Simulation summary

1. Ba4ZrRu3O12 [R-3m]: r2SCAN square root of the per-axis mean-square displacement (MSD) of Ba at 298 K 0.093 Å, square root of the per-axis mean-square displacement (MSD) of Zr at 298 K 0.063 Å, square root of the per-axis mean-square displacement (MSD) of Ru at 298 K 0.062 Å, square root of the per-axis mean-square displacement (MSD) of O at 298 K 0.092 Å
2. ScFe6Ge4 [R-3m]: r2SCAN square root of the per-axis mean-square displacement (MSD) of Sc at 298 K 0.077 Å, square root of the per-axis mean-square displacement (MSD) of Fe at 298 K 0.075 Å, square root of the per-axis mean-square displacement (MSD) of Ge at 298 K 0.075 Å
3. Y4N2Te2S [C2/m]: r2SCAN square root of the per-axis mean-square displacement (MSD) of Y at 298 K 0.080 Å, square root of the per-axis mean-square displacement (MSD) of N at 298 K 0.083 Å, square root of the per-axis mean-square displacement (MSD) of Te at 298 K 0.096 Å, square root of the per-axis mean-square displacement (MSD) of S at 298 K 0.084 Å
4. LaIrO3 [Pnma]: r2SCAN square root of the per-axis mean-square displacement (MSD) of La at 298 K 0.075 Å, square root of the per-axis mean-square displacement (MSD) of Ir at 298 K 0.058 Å, square root of the per-axis mean-square displacement (MSD) of O at 298 K 0.084 Å
5. AlPS4 [I222]: r²SCAN+rVV10 square root of the per-axis mean-square displacement (MSD) of Al at 298 K 0.160 Å, square root of the per-axis mean-square displacement (MSD) of P at 298 K 0.143 Å, square root of the per-axis mean-square displacement (MSD) of S at 298 K 0.169 Å
6. NH4Al(CO3)(OH)2 [Pnma]: r²SCAN+rVV10 square root of the per-axis mean-square displacement (MSD) of N at 298 K 0.123 Å, square root of the per-axis mean-square displacement (MSD) of H at 298 K 0.171 Å, square root of the per-axis mean-square displacement (MSD) of Al at 298 K 0.094 Å, square root of the per-axis mean-square displacement (MSD) of C at 298 K 0.100 Å, square root of the per-axis mean-square displacement (MSD) of O at 298 K 0.111 Å
7. Ba2AuN [R-3m]: r²SCAN+rVV10 square root of the per-axis mean-square displacement (MSD) of Ba at 298 K 0.132 Å, square root of the per-axis mean-square displacement (MSD) of Au at 298 K 0.229 Å, square root of the per-axis mean-square displacement (MSD) of N at 298 K 0.146 Å
8. BaGd2Sc2O7 [P4_2/mnm]: r2SCAN square root of the per-axis mean-square displacement (MSD) of Ba at 298 K 0.082 Å, square root of the per-axis mean-square displacement (MSD) of Gd at 298 K 0.066 Å, square root of the per-axis mean-square displacement (MSD) of Sc at 298 K 0.062 Å, square root of the per-axis mean-square displacement (MSD) of O at 298 K 0.085 Å
9. BiSb3Te6 [R3m]: r²SCAN+rVV10 square root of the per-axis mean-square displacement (MSD) of Bi at 298 K 0.120 Å, square root of the per-axis mean-square displacement (MSD) of Sb at 298 K 0.124 Å, square root of the per-axis mean-square displacement (MSD) of Te at 298 K 0.108 Å
10. Ti2AlC MAX phase [P63/mmc]: r2SCAN square root of the per-axis mean-square displacement (MSD) of Ti at 298 K 0.055 Å, square root of the per-axis mean-square displacement (MSD) of Al at 298 K 0.086 Å, square root of the per-axis mean-square displacement (MSD) of C at 298 K 0.061 Å
11. Ca2MgPtO6 [P2_1/c]: r2SCAN square root of the per-axis mean-square displacement (MSD) of Ca at 298 K 0.086 Å, square root of the per-axis mean-square displacement (MSD) of Mg at 298 K 0.071 Å, square root of the per-axis mean-square displacement (MSD) of Pt at 298 K 0.055 Å, square root of the per-axis mean-square displacement (MSD) of O at 298 K 0.083 Å
12. Y3Sc2Al3O12 [Ia-3d]: r2SCAN square root of the per-axis mean-square displacement (MSD) of Y at 298 K 0.064 Å, square root of the per-axis mean-square displacement (MSD) of Sc at 298 K 0.061 Å, square root of the per-axis mean-square displacement (MSD) of Al at 298 K 0.060 Å, square root of the per-axis mean-square displacement (MSD) of O at 298 K 0.071 Å